Calculated properties

compound; case; functional; net spin on all the C atoms [electrons]; net spin on all the Fe atoms [electrons]; net spin on all the Si atoms [electrons]
4H-carborundum; Fe incorporated on the Si sublattice, 4H phase, S = 5/2 center at the Si h site, net charge -1 e, local symmetry close to C_3v; HSE06 hybrid DFT; 0.77; 3.96; 0.27